Computed values

| Crystal | Space group | System | Method | Remark | Result |
|---|---|---|---|---|---|
| triclinic Cu₃O₄ | P1̄ | (011) facet | r2SCAN+U+rVV10 | may be polar | surface energy per unit area 1.05 J m-2 |
| monoclinic Sr₃NaSbO₆ | C2 | - | DFT-r2SCAN | - | enthalpy of formation -2.33 eV atom⁻¹ |
| PbHfO3 | Pbam | (100) surface | DFT-r2SCAN | - | surface energy per unit area 1.07 J m-2 |
| monoclinic Ti₂Zn₃GeN₆ | Cm | (130) facet | DFT-r2SCAN | may be polar | surface energy per unit area 1.69 J m-2 |
| trigonal Pd₂V₄C₃ | P3̄m1 | - | DFT (LDA) | - | volumetric mass density 8.03 g/cc; formation energy with respect to competing phases 39 meV per atom; DOS at the Fermi level 0.60 per eV per atom |
| Cr3TiS6 | P-31c | (11-24) surface | PET-MAD | - | E_ads(CH₄, molecular) (MLIP energies and geometries) -0.35 eV |
| tetragonal Cu₂PaSi₂ | I4/mmm | - | DFT-r2SCAN | - | volumetric mass density 8.83 g/cc; formation energy with respect to competing phases -58 meV per atom; cohesive energy 5.15 eV atom⁻¹; DOS at the Fermi level 0.84 per eV per atom |
| Ti₂GeC MAX phase | - | - | DFT-r2SCAN | - | modulus of rigidity (G) 114 GPa; Young's modulus 279 GPa |
| cubic RuMnTe | F4̄3m | (110) facet | DFT-r2SCAN | - | surface energy per unit area 1.05 J m-2 |
| orthorhombic IrCo₃ | Amm2 | - | DFT-r2SCAN | - | net magnetic moment μ 1.56 μB/atom |
| tetragonal AlSr₂PN₄ | I4̄ | - | r2SCAN+U ΔSCF, scaled to measurement | - | estimated E_abs (Ce³⁺, lowest 4f→5d) 2.60 eV |
| rhombohedral hafnium pyrovanadate | R3̄m | - | DFT-r2SCAN | - | volumetric mass density 3.33 g/cc; formation energy with respect to competing phases -39 meV per atom; cohesive energy 6.47 eV atom⁻¹ |